Simulation summary

Na3BaSr2BiSb2 in Amm2; HSE06; theoretical bandgap energy: 1.35 eV
Ag13Sb2 in P-1; r²SCAN; theoretical bandgap energy: 0.00 eV